Simulation summary

Within HISS, H interstitial in low-density amorphous InGaZnO4 (5.24 g/cm³) (number of atoms: 168, sample index: 7, Fermi level: CBM, reference: ½H2) (remark: a learned potential made the glass; the activation energy is too high, to judge by measurements) is found to have a lowest formation energy plus long-range migration barrier (charge +1) of 0.68 eV.